Computed values

crystal, system, theory, remark, quadrupole coupling C_Q of ¹⁷O [MHz]
a-InGaZnO4 obtained at a quenching rate of 270 K ps⁻¹, "O atom (bonded to 2 In and 2 Zn at 2.00 to 2.27 Å), quenched sample no. 3, free of defects", LAK on r2SCAN geometries, "such values missed their lab check; a learned potential made the glass; the sign means little, as η is near 1", -2.14